compound  symmetry  case  theory  remark  result
a Si dangling bond (backed by two C and one N) with added H near the interface of nitrided SiO2 on 4H-SiC(11-20)  -  0.7 Å into the 4H-SiC from interface 1  DFT (r2SCAN)  one site in one model; shallow levels aren't counted; a lower structure may be missing  stable charge state across the 4H-SiC band gap 0.00 e
SiH(NMe2)3 adsorbed on bare α-Al2O3(0001)  -  coverage 0.73 per nm², intact  HSE06-D3//r2SCAN+rVV10  not checked against measurements  adsorption energy, negative when adsorption is favourable -2.67 eV
V_O + 2 F near the a-Al2O3/a-InGaZn4O7 interface  -  in the amorphous Al2O3, 5.2 Å away from interface 1  HISS  one site in one model; includes a wider rearrangement of the stack; not checked against measurements  E_bind(2 F) referenced to free atoms, positive for binding, q = 0 for both initial and final states 12.32 eV
Hf0.5Zr0.5O2:Sr (Pca2₁, 3.12% cation-site substitution, 1.56% of O sites vacant for charge balance)  -  no applied stress, one quasirandom Zr16Hf15SrO63 supercell, single-domain homogeneous reversal by way of the T phase (P4_2/nmc)  HSE06 on r2SCAN+rVV10 geometries  not checked against measurements  polarisation switching barrier 50.7 meV per formula unit
the gas-phase dissociative ionization e⁻ + AsCl3 → AsCl2⁺ + Cl + 2 e⁻  -  -  B2GP-PLYP-D3(BJ)//ωB97X-D3(BJ)  not checked against measurements  thermodynamic threshold energy at 0 K 11.71 eV
otherwise adsorbate-free GaN(10-10) slab with an applied in-plane strain of −3.0%  -  reaction NH3(g) + CH3* → NH2* + CH4(g) (exchange with a surface group; the molecule's H atom bonds to the surface group's C atom, and the rest of the molecule stays on the surface) at a surface Ga atom, H* on an N next to the site, 1.24 nm² cell  transition-state theory on HSE06-D3(BJ)//r2SCAN+rVV10  not checked against measurements  log10 of the gas-surface reaction rate in s⁻¹ per free site at a reactant gas pressure of 1 Torr and 700 °C 2.5; log10 of the gas-surface reaction rate in s⁻¹ per free site at a reactant gas pressure of 1 Torr and 900 °C 2.5; log10 of the gas-surface reaction rate in s⁻¹ per free site at a reactant gas pressure of 1 Torr and 1100 °C 2.5; log10 k_ads→TS (k in s⁻¹) at 700 °C 5.0; log10 k_ads→TS (k in s⁻¹) at 900 °C 6.4; log10 k_ads→TS (k in s⁻¹) at 1100 °C 7.4
cubic zinc sulfide (ZnS)  No. 216  (1 1 1)-oriented surface, stepped cleavage, slab 18.7 Å thick, in-plane lattice vectors of 7.63 and 7.63 Å at 60° to each other, top zinc atom of one face  DFT (r2SCAN)  may depend on the slab's thickness  Bader charge (lower of 2 distinct values) 0.88 e; q_Bader (higher of 2 distinct values) 0.94 e; d_min(Zn–S), lower of 2 distinct values 2.225 Å; minimum Zn–S separation (largest of its 2 different values) 2.275 Å
4-atom Pt cluster on bare β-Mo2N(001)  -  most stable 3D or vertical isomer  DFT-PBEsol  -  smallest Pt-Pt separation within the cluster 2.53 Å; distance to the nearest surface N atom 2.03 Å; overall charge state of the cluster from Bader charge analysis -1.21 e; net spin magnetisation of the cluster by Hirshfeld partitioning 0.0 μB; cluster adhesion energy referenced to the unrelaxed gas-phase cluster in its supported shape (positive means bound) 11.16 eV
the gas-phase reaction Si(nPr)Cl3 + NH3 → Si(nPr)Cl2(NH2) + HCl  -  -  PBE0-D3(BJ)  not checked against measurements; the barrier from the reactants' complex may be much higher  single-step enthalpy barrier at 298 K from separated reactants 45.8 kJ/mol; entropy change from separated reactants to the transition state of one step (298 K, 1 bar) -157 J/(mol K)
D022 VNi3  -  -  PBEsol + Boltzmann transport  the same calculation in r2SCAN missed its lab check  a-axis phonon-limited resistivity at 295 K 13.9 μΩ cm; phonon-limited electrical resistivity along c at 295 K 13.3 μΩ cm; direction-averaged phonon-limited resistivity at 295 K 13.7 μΩ cm
RuAl  Pm-3m  free-standing 0.78 nm thick (111) film, 9 atomic layers, both faces Al-terminated, with 6.5 O atoms/nm² adsorbed in an ordered layer on the top face, 300 K, current along [10-1]  RPBE on rescaled r2SCAN geometries  not checked against measurements  ballistic conductance per unit width at E − EF = -0.2 eV 4.97 G₀/nm; ballistic conductance per unit width at E − EF = -0.1 eV 4.08 G₀/nm; ballistic conductance per unit width at E − EF = +0.1 eV 4.52 G₀/nm; ballistic conductance per unit width at E − EF = +0.2 eV 5.10 G₀/nm
gaseous ZnEt  -  -  PBE0-D3(BJ)  -  Zn-C bond distance, center to ligand 2.043 Å; intrinsic atomic orbital charge on the central Zn 0.51 e; net atomic charge of the central zinc atom by Bader partitioning 0.28 e